First-principles data

tetragonal In5AlNi2Co4 [I4/mmm] | HSE06 (remark: without LO-TO splitting) | top optical phonon 286 cm-1